At the DD-PBE0 on HSE06 geometries level, the (Ba$_{Hf}$ + Ti$_{Hf}$) complex in baddeleyite-type hafnium oxide (charge -3, spin 1/2, about C1 symmetry, nucleus: O with 1 Ti at 1.83 Å, 1 Hf at 2.03 Å and 1 Ba at 2.40 Å, 1.83 Å from the atom with the most spin) shows an isotropic ¹⁷O hyperfine constant A$_{iso}$ of 5.38 MHz, a ¹⁷O dipolar hyperfine coupling T (A∥ = a$_{iso}$ + 2T) of -1.00 MHz, an electric quadrupole interaction constant eQV_zz/h of O-17 of 2.12 MHz and a ∫(ρ↑ − ρ↓) dV over the atom's Voronoi cell of -0.014 electrons.